First-principles data

LDA predicts that Al₃N₂Sb (Immm, orthorhombic) (remark: doubtful: it relaxed to a cell whose proportions differ from the given one's by over 8%) has a density of states within about 0.2 eV of the Fermi energy of 0.226 states/eV per atom.

LDA predicts that Sc2TiPd (P4/mmm) (on the lattice of Sc2ZrPd) (remark: doubtful) has a density of states within about 0.2 eV of the Fermi energy of 1.275 states/eV per atom and a ⟨v_F⟩ of 2.476 10⁵ m/s.

BEEF-vdW gives Ni₃Rh₂ (Immm, orthorhombic) a density of states within about 0.2 eV of the Fermi energy of 1.688 states/eV per atom, a spin polarization near the Fermi level of -15.12 % and a largest local magnetic moment (spin contribution) of 0.661 μB.

SCAN gives Ti3Ge (Pm-3n) a density of states within about 0.2 eV of the Fermi energy of 1.420 states/eV per atom.